compound, space group, case, theory, remark, result
W2CrTe4Se2, P3m1, treated as non-magnetic, r2SCAN+rVV10, -, length of lattice vector a 3.440 Å; cell length c 21.21 Å; theoretical density 8.312 g cm⁻³; nearest-neighbor distance averaged over all atoms 2.635 Å
Ga3BP2Sb2, Cm, -, SG4, doubtful: it includes the strain energy of another functional's geometry, formation energy per atom -0.03 eV per atom
CCl2F3I, Cmce, uniaxial [001] strain of -2.4%, r2SCAN+D3(BJ)-ATM, doubtful, electron band mass 4.37 m_0
MgB4, Pnma, "+2.4% biaxial strain in the (100) plane, other dimensions held", hybrid DFT (HSE06), -, calculated energy gap 0.66 eV